Calculated properties

## monoclinic Y2MoWO8 (C2, no. 5)
DFT-LDA results
near-Fermi-level density of states (DOS, window half-width ≈ 0.4 eV): 0.411 states/eV per atom
spin polarisation near the Fermi level: 7.86 %
highest spin magnetic moment among all atomic sites: 1.120 Bohr magnetons

## monoclinic SrCaY2Au4Zn4 (C2/m, no. 12)
HSE results
near-Fermi-level density of states (DOS, window half-width ≈ 0.4 eV): 0.523 states/eV per atom
mixing enthalpy with respect to P-3m1 SrYAu2Zn2 and P-3m1 CaYAu2Zn2: 3.806 meV atom⁻¹

## orthorhombic IrGa (Pnma, no. 62)
r²SCAN results
near-Fermi-level density of states (DOS, window half-width ≈ 0.4 eV): 0.580 states/eV per atom
maximum phonon frequency at Γ (simulation cell): 231.8 cm⁻¹

## orthorhombic BaFe2PAs (Fmm2, no. 42)
GGA-PBEsol results
near-Fermi-level density of states (DOS, window half-width ≈ 0.4 eV): 0.702 states/eV per atom
maximum phonon frequency at Γ (simulation cell): 420.6 cm⁻¹